chalcopyrite ZnSiAs₂ in I4̄2d
functional: a thermal average over PBEsol's bands (fitted to HSE06's, with spin-orbit coupling)
n-type conductivity effective mass from HSE06 bands: 0.351 m0